First-principles data

With optB88-vdW on rev-vdW-DF2 geometries, we obtain for an ordered monolayer of the alcohol C4H10O (R-OH → RO* + ½ H2, R = butyl) on pristine Ru(0001) (remark: not checked against measurements; a small difference, which magnifies errors) a ΔE per added molecule (3.97 → 4.54 molecules/nm², ΔE < 0 favorable) of -1.0 eV and a ΔE per added molecule (4.54 → 5.29 molecules/nm², ΔE < 0 favorable) of -1.1 eV.
Calculations on an isolated neutral B–Pd atom pair (lowest electronic state found, relative to the separate atoms) with scalar-relativistic r²SCAN (remark: not checked against measurements) yield an interaction energy at a separation of 0.9 Å of 50.96 eV, an interaction energy at a separation of 1 Å of 27.62 eV, an interaction energy at a separation of 1.1 Å of 14.12 eV, an interaction energy at a separation of 1.2 Å of 6.148 eV, an interaction energy at a separation of 1.3 Å of 1.380 eV and an interaction energy at a separation of 1.4 Å of -1.459 eV.
Calculations on pyrrole adsorbed on bare β-Mo2N(001) (coverage 0.69 per nm², intact) with vdW-DF2 (remark: the surface is metastable, as it has a lower form) yield a minimum C-Mo distance between adsorbate C and surface Mo of 2.33 Å.
Calculations on the reaction SiMe2(nBu)(NMe2) → SiMe2(nBu)* + NMe2* (SiMe2(nBu)(NMe2) = butyl(dimethylamino)dimethylsilane) on bare W(110) surface (1.13 nm² cell, gas at 10 Pa) with transition-state theory on r²SCAN+rVV10 (remark: this method missed its lab check on sticking probabilities; a lower path may exist; crowded by its periodic images; with estimated vibrations) yield a log10 of the prefactor of the reaction from the adsorbed state in s⁻¹ at 250 °C of 12.0 and a log k (base 10, k in s⁻¹) for the surface reaction from the adsorbed state at 250 °C of 7.7.
With transition-state theory on ωB97M-V//r²SCAN+rVV10 with a CCSD(T) cluster correction, we obtain for the reaction N-AlMe(OiPr)* + NH3 → N-Al(NH2)(OiPr)* + CH4 (co-reactant's ligand exchange; following N-H* + AlMe2(OiPr) → N-AlMe(OiPr)* + CH4; the grafted Al is bonded to one N and two NH2 of the surface) on beta-Si3N4 (0001) surface, 6.0 NH2/nm² + 6.0 NH/nm² (1.50 nm² cell) (remark: r2SCAN+rVV10 missed its lab check on barriers; a lower path may exist) a log₁₀ of the first-order rate constant for reaction from the adsorbed state, in s⁻¹, at 300 °C of 1.4 and a log₁₀ of the first-order rate constant for reaction from the adsorbed state, in s⁻¹, at 400 °C of 3.1.
With r²SCAN+rVV10 + harmonic transition-state theory, we obtain for near-interface V_S, amorphous HfO2 on 1L WS2 (1.5 Å into the monolayer WS2 from interface 1, total charge +1, reaction: H in the S vacancy → the vacancy + H on a nearby anion) (remark: one path at one site in one model; only H's modes are counted; no tunnelling; not checked against measurements) a H/D KIE for the forward step at 125 °C of 1.1, a H/D KIE for the forward step at 400 °C of 1.2, a reverse-rate isotope ratio, H over D, at T = 125 °C of 3.3 and a reverse-rate isotope ratio, H over D, at T = 400 °C of 2.2.
Calculations on an In atom (bonded to 5 O and 1 H; to 6 O without the defect; 2.05 Å from the defect) at an O vacancy holding two H (charge +2; as one H on metal and a hydroxyl; the missing O was bonded to 1 In, 1 Ga and 2 Zn; nearest metals Ga at 1.8 Å, In at 2.1 Å, Zn at 2.4 Å, Zn at 2.5 Å and In at 3.5 Å) in amorphous InGaZnO4 (cooled at 270 K/ps) with r2SCAN (remark: not checked against measurements; a learned potential made the glass; without the cell's charged background, about 0.2 eV higher per unit of positive charge; with the core hole its sign may differ) yield an In 1s BE shift (initial state only) vs. mean In BE of the defect-free film of 0.45 eV and a defect-induced initial-state shift in the In 1s binding energy of the same atom of 0.58 eV.
With r2SCAN, we obtain for an In atom (bonded to 6 O at 2.06 to 2.27 Å) in amorphous In-Ga-Zn oxide (In:Ga:Zn = 1:1:4) (defect-free, quenched sample 3) (remark: such values missed their lab check, which had only other elements; a learned potential made the glass) a ¹¹⁵In NQCC (C_Q) of 207 MHz and an EFG asymmetry parameter η of 0.61.
Calculations on CH3CH(CH2)NCHCNC(CH2)CH3 adsorbed on δ-Ni2Si(100) (b < a < c setting) with Ni termination with optB88-vdW//rev-vdW-DF2 (remark: the same calculation in rev-vdW-DF2 missed its lab check) yield a formation energy relative to CH4(g), NH3(g) and H2(g) of 7.75 eV.
With ωB97X-D3(BJ), we obtain for the gas-phase reaction MoF6 + SiH(NH2)3 → MoHF5 + SiF(NH2)3 (second reactant: a molecular model of a hydride on nitride; surface modeled: silicon nitride) a singlet TS entropy relative to isolated reactants (T = 298 K, p = 1 bar) of -170.2 J/(mol K) and a ΔZPE‡ (singlet, relative to separated reactants) of 6.9 kJ/mol.
With transition-state theory on PBE0-D3(BJ), we obtain for the gas-phase reaction NiHCl → Ni + HCl (remark: not checked against measurements; the saddle lies below the separated products; a ground state's spin is unsure) a log10 of the high-pressure-limit rate constant in s⁻¹ at 200 °C of -4.4, a log10 of the high-pressure-limit rate constant in s⁻¹ at 300 °C of -1.2 and a log10 of the high-pressure-limit rate constant in s⁻¹ at 400 °C of 0.9.
Calculations on free-standing InSe monolayer with an In adatom with rev-vdW-DF2 (remark: a shallow level, mostly set by the cell's size; depends on the cell's size; such values missed their lab check) yield a donor level (0/+) above E_v of 1.12 eV, a donor level (0/+) below E_c of 0.34 eV and a vacuum-aligned ε(+1/0) of -5.03 eV.
With B2GP-PLYP-D3(BJ)//ωB97X-D3(BJ), we obtain for gaseous HfCl4(C2H4) (name: tetrachloro(ethylene)hafnium) (remark: not checked against measurements) a vertical ionization potential of 10.84 eV, an EA_vert of 0.61 eV, an adiabatic electron affinity (EA_a) of 1.93 eV and an anion vertical detachment energy of 3.23 eV.
Calculations on monoclinic (P21/c) Hf0.5Zr0.5O2 with La on 3.12% of the cation sites, Ga on 3.12% of the cation sites and compensating vacancies on 1.56% of the O sites (stress-free, one quasi-random Hf15Zr15LaGaO63 cell) with LDA (remark: not checked against measurements) yield an energy referenced to the polar Pca21 structure of -22.5 meV per formula unit.
With HSE06 ΔSCF on r²SCAN geometries, we obtain for a Ga atom (with a share of the trapped electrons; neighbours O at 1.84, 1.85 and 1.94 Å; nearest metal In at 2.81 Å; 2.66 Å from the defect) at interstitial H (charge -1; as a hydroxyl; nearest metals In at 2.6 Å, Ga at 2.7 Å, In at 2.7 Å, In at 2.7 Å and In at 2.8 Å) in amorphous In-Ga-Zn oxide (In:Ga:Zn = 10:1:1) (remark: not checked against measurements; a learned potential made the glass; it may ionize in a larger cell; metals trap two of the electrons, and in HSE06 such forms are almost never as stable as charge +1; without the cell's charged background, about 0.2 eV higher per unit of positive charge) a ΔE_B(Ga 2p) with respect to the pristine-film Ga average of -0.74 eV.
With r²SCAN ΔSCF on r²SCAN+rVV10 geometries, we obtain for an Al atom (bonded to 3 Cl, and to Cl of the surface) of intact adsorbed AlCl3 on Cl-covered Si(100)-p(2×1) with all dimers doubly occupied (one Cl per dimer Si) (coverage 0.85 per nm²) (remark: its lab check passed, but had no case like this; its calibration, in a metal, may not carry over) an Al 2p3/2 binding energy (referenced to the vacuum level of the adsorbate-free surface, calibrated to one measured line) of 80.39 eV.
Calculations on Mo incorporated on the Li sublattice (Mo_Li) in ferroelectric LiO3Ta with DD-RSH-CAM yield a ZPL of the conduction-band-to-defect transition (initial charge state +4) of 3.35 eV, a lattice reorganization energy λ (e⁻ capture, initial q = +4) of 1.25 eV, an average phonon energy for electron capture in charge state +4 of 84 meV, a lower bound on the Huang–Rhys factor S for electron capture in charge state +4 of 14.9, a classical barrier height E_b for radiationless electron capture at defect charge +4 of 0.88 eV and a PL peak position for radiative electron capture by the +4 charge state of 2.10 eV.
With ωB97M-V//ωB97X-D3(BJ), we obtain for gaseous Ni(MeCp) (name: (methylcyclopentadienyl)nickel) a Ni 3d component of the MO emptied upon vertical ionization of 68 %, a C 2p component of the MO emptied upon vertical ionization of 28 % and a r_rms of the orbital vacated on vertical ionisation of 1.4 Å.
Calculations on H2/Ir(111) (methylcyclopentadienyl precoverage 1.2 nm⁻²) (1.61 nm² cell) with r²SCAN+rVV10//rev-vdW-DF2 (remark: the same calculation in rev-vdW-DF2 missed its lab check on clean surfaces; the clean surface's cell may differ in width) yield a change in adsorption energy relative to the clean surface (positive = weaker binding) of -0.03 eV.
Calculations on one Xe atom on free-standing pristine hexagonal bilayer SiO2 (at the transition state for passing through) with r²SCAN+rVV10 yield a highest harmonic vibrational frequency of the guest (sheet fixed) of 176 cm-1 and a guest harmonic frequency ω (mode 2 in descending order, sheet held rigid) of 175 cm-1.
With PBE0-D3(BJ)//ωB97X-D3(BJ), we obtain for gaseous GaOCl (name: chlorooxogallium) (remark: not checked against measurements) a vertical ionization potential of 10.20 eV, an adiabatic ionization potential of 9.96 eV, an EA_vert of 0.80 eV, an adiabatic electron affinity (EA_a) of 1.82 eV and an anion vertical detachment energy of 2.95 eV.
With HSE06, we obtain for C incorporated on the O sublattice (C_O) in ordered Hf0.5Zr0.5O2 [Pc, monoclinic] (an ordered alloy, in its lowest form at each charge) (remark: not checked against measurements) a lowest principal value of the defect elastic dipole, q = +2, Fermi energy at the valence-band maximum (expansion positive) of 3.0 eV, an intermediate principal value of the force dipole tensor (elastic dipole, positive for dilation of the crystal) in the +2 charge state, E_F at the valence band top of 6.2 eV and a largest principal value of the elastic dipole tensor in charge state +2 with the Fermi level at the VBM (positive for lattice expansion) of 12.4 eV.
Calculations on Zn in place of one Mo atom 1.2 Å below the Si-terminated hexagonal MoSi2(10-11) surface (Zn relaxes off the site) with RPBE on rescaled rev-vdW-DF2 geometries (remark: the same calculation in rev-vdW-DF2 missed its lab check on pure metals) yield an E_f(Zn_Mo) with respect to solid Zn and Mo of 1.63 eV and an energy change on moving the impurity to this site from an equivalent site 4.6 Å below the surface of -1.69 eV.
With ωB97M-V/SMD//B3LYP-D4, we obtain for the aqueous cleavage of the Ge-Si bond of GeH(SiH3)F-SiH3 (a cluster model of SiGe) by OH⁻ (3 further explicit waters, etchant at 1 mol/L, associative path) (remark: this method missed its lab check; the change with temperature is unreliable; rough, as its top isn't a saddle; a lower path may exist; ωB97M-V's barriers for Ge and SiGe are far above those from measured etch rates) an activation free energy at 80 °C (largest rise from the reactants or any earlier minimum) of 153.9 kJ/mol and a log10 of the Eyring rate constant per bond (s⁻¹) at 80 °C and 1 M etchant of -9.9.